First-principles data

Task: estimate the DD-RSH-CAM result for an Er substitutional on Zn (Er_Zn) in ordered Mg0.5Zn0.5O (Pmc21) (chemically ordered alloy).
Answer: nearest-neighbor Er-O distance (charge state +1) 2.11 angstrom and off-center displacement of Er (charge state +1) 0.10 angstrom